Formula  Space group  Case  Functional  Calculated band gap E_g [eV]  measured
PdCa₂Se  R3̄m  -  DFT (LDA)  0.42  -
BeZn4SSe4  R3m  -  MN15  4.14  -
AlSb  F4̄3m  under biaxial strain of -3.6% in the (001) plane  DFT-PBEsol  0.80  unstrained AlSb (zincblende, F-43m): band gap = 1.62 eV
Ba2GeO4  I4/mmm  on the lattice of Ba2SnO4  sX-LDA  3.38  -